Calculated properties

Formula & Case & Theory & Remark & Result \\
\hline
unsupported (011) nanosheet comprising 8 cationic layers of orthorhombic Pca21-Hf$_{0.5}$Zr$_{0.5}$O$_2$ & polar axis c, Hf and Zr in alternate planes, with 4 H2O taken up on each face per 37 Å² cell & r2SCAN+rVV10 & not checked against measurements; some molecules are loosely bound and turn easily; sensitive to the arrangement of H & vacuum level offset ΔE$_{vac}$ (positive polar face minus negative polar face) -1.88 eV \\
AlCl3 adsorbed on H-terminated Si(100)-(2×1) with one H per dimer atom & coverage 0.85 per nm², intact & HSE06-D3//r2SCAN+rVV10 & not checked against measurements & E$_{ads}$ (vs. ½ Al$_2$Cl$_6$) -0.21 eV \\